Calculated properties

B substituting for C (site 3 of 5) in Nb2Si3C5 (P3m1) (1 in 20) was studied in r²SCAN+rVV10, where its N(E) within ~0.4 eV of E_F equals 0.318 states/eV per atom.
Within r²SCAN+D3(BJ), monoclinic HfTaTi₂Se₈ (Cm, no. 8) is found to have a N(E) within ~0.4 eV of E_F of 0.376 states/eV per atom.
Within DFT (PBEsol), orthorhombic Ru₂Ir₂Co (Immm, no. 71) is found to have a N(E) within ~0.4 eV of E_F of 1.060 states/eV per atom, an electron spin polarization in an energy window around E_F of -2.25 % and a largest local magnetic moment (spin contribution) of 0.784 Bohr magnetons.
Within DFT (r2SCAN), a neutral O self-interstitial in infinite-layer CaCuO₂ (32 atoms per supercell) is found to have a N(E) within ~0.4 eV of E_F of 0.195 states/eV per atom.
As replacing S in rhombohedral V₂CS₂ (R-3m, no. 166) (1 in every 14 substituted) was studied in vdW-DF3-opt1, where its N(E) within ~0.4 eV of E_F equals 0.382 states/eV per atom.
tetragonal ScV₄Al₈ (I4/mmm, no. 139) was studied in r²SCAN+SOC, where its N(E) within ~0.4 eV of E_F equals 0.604 states/eV per atom.
SrLaTi2O6 (Pmn21) was studied in SCAN+rVV10, where its N(E) within ~0.4 eV of E_F equals 0.292 states/eV per atom.
Within DFT (PBEsol), tetragonal AgPd₂Bi (P4/mmm, no. 123) (remark: doubtful) is found to have a N(E) within ~0.4 eV of E_F of 0.405 states/eV per atom.
rhombohedral Ca₃Ir₂Ga (R-3c, no. 167) was studied in DFT (r2SCAN), where its N(E) within ~0.4 eV of E_F equals 0.488 states/eV per atom.
Within DFT (PBEsol), monoclinic PtPdNi₂Ge₄ (Pm, no. 6) is found to have a N(E) within ~0.4 eV of E_F of 0.305 states/eV per atom.
Within DFT (PBEsol), V substituting for Co in CoPt3 (Pm-3m) (1 in 8) (remark: doubtful) is found to have a N(E) within ~0.4 eV of E_F of 1.324 states/eV per atom, an electron spin polarization in an energy window around E_F of -41.01 %, a total magnetization of the cell of 18.61 Bohr magnetons and a largest local magnetic moment (spin contribution) of 1.990 Bohr magnetons.
A neutral Pt-on-Ru antisite (next to 5 Pt and 7 Ru) in orthorhombic Ru₅Pt₃ (Cmm2, no. 35) (32 atoms per supercell) was studied in DFT (r2SCAN), where its N(E) within ~0.4 eV of E_F equals 1.173 states/eV per atom.
Ni replacing Co in cubic MgTaRuCo (F-43m, no. 216) (1 in every 8 substituted) was studied in DFT (LDA), where its N(E) within ~0.4 eV of E_F equals 0.432 states/eV per atom.
Within HSE12, a neutral vacancy on the Sb sublattice in trigonal GaGeSb (P-3m1, no. 164) (24 atoms per supercell) is found to have a N(E) within ~0.4 eV of E_F of 0.107 states/eV per atom.
Within DFT (PBEsol), Au replacing Nb in hexagonal Nb₃Te₄ (P6₃/m, no. 176) (16.7% Au doping) is found to have a N(E) within ~0.4 eV of E_F of 0.495 states/eV per atom.
Within MS-B86bl, Hf replacing Sc (site 2 of 3) in triclinic Sc₅Ir₃ (P-1, no. 2) (1 in every 20 substituted) is found to have a N(E) within ~0.4 eV of E_F of 0.714 states/eV per atom.
Within TASK, a neutral vacancy on the vanadium sublattice in trigonal Ta₅VCN₅ (P3m1, no. 156) (48 atoms per supercell) is found to have a N(E) within ~0.4 eV of E_F of 0.331 states/eV per atom, an electron spin polarization in an energy window around E_F of 21.18 %, a total magnetization of the cell of 1.475 Bohr magnetons and a largest local magnetic moment (spin contribution) of 0.862 Bohr magnetons.
rhombohedral Ti₃CoS₆ (R-3, no. 148) was studied in DFT (PBEsol), where its N(E) within ~0.4 eV of E_F equals 0.464 states/eV per atom.
Within optB88-vdW, Nb substituting for Pt (site 1 of 2) in SnPt3Se8 (P-3m1) (1 in 9) is found to have a N(E) within ~0.4 eV of E_F of 0.216 states/eV per atom.
A neutral vacancy on the S sublattice (site 1 of 7) in rhombohedral Nb₃MoS₇Se (R3m, no. 160) (36 atoms per supercell) was studied in rVV10, where its N(E) within ~0.4 eV of E_F equals 0.648 states/eV per atom.
Ga replacing Sn (next to 2 Ag and 5 Au) in orthorhombic Au₇AgIn₆Sn₂ (Pmm2, no. 25) (1 in every 4 substituted) was studied in DFT (PBEsol), where its N(E) within ~0.4 eV of E_F equals 0.323 states/eV per atom.
Within DFT (r2SCAN), a neutral Zr-on-In antisite in cubic Zr₆PdIn (Pm-3, no. 200) (32 atoms per supercell) is found to have a N(E) within ~0.4 eV of E_F of 1.110 states/eV per atom.
Hf2Mn3Ga (R-3m) was studied in DFT (r2SCAN), where its N(E) within ~0.4 eV of E_F equals 0.933 states/eV per atom.
Within SG4, Sn replacing Zn in hexagonal Sc₂ZnAl₃ (P6₃/mmc, no. 194) (1 in every 6 substituted) is found to have a N(E) within ~0.4 eV of E_F of 0.662 states/eV per atom.
Within SOGGA, Cu replacing Ni (site 3 of 3) in monoclinic Pt₄PdNi₃Ge₈ (Cm, no. 8) (1 in every 6 substituted) is found to have a N(E) within ~0.4 eV of E_F of 0.319 states/eV per atom.
Ta₄AlC₃ MAX phase was studied in rSCAN, where its N(E) within ~0.4 eV of E_F equals 0.304 states/eV per atom.
A neutral vacancy on the Pt sublattice in tetragonal PtIn₅ (I4/mcm, no. 140) (24 atoms per supercell) was studied in optPBE-vdW, where its N(E) within ~0.4 eV of E_F equals 0.363 states/eV per atom.
Within DFT (r2SCAN), Nb replacing Mo (site 1 of 3) in rhombohedral WMo₇ (R-3m, no. 166) (1 in every 28 substituted) is found to have a N(E) within ~0.4 eV of E_F of 0.571 states/eV per atom.
Within HISS, monoclinic Co₆Al₇Ga (Pm, no. 6) is found to have a N(E) within ~0.4 eV of E_F of 0.439 states/eV per atom.
Pb replacing Nb in Cr3Si-type Nb₃Pt (16.7% Pb doping) was studied in OFR2, where its N(E) within ~0.4 eV of E_F equals 0.865 states/eV per atom.
Within DFT (PBEsol), Zn substituting for Al (10-fold site) in LaFe4Al8 (C2/m) (1 in 16) is found to have a N(E) within ~0.4 eV of E_F of 0.637 states/eV per atom, an electron spin polarization in an energy window around E_F of -30.58 %, a total magnetization of the cell of 11.75 Bohr magnetons and a largest local magnetic moment (spin contribution) of 1.629 Bohr magnetons.
Al replacing Ge in rhombohedral Sr₂NiGe (R3m, no. 160) (1 in every 7 substituted) was studied in DFT (PBEsol), where its N(E) within ~0.4 eV of E_F equals 0.852 states/eV per atom.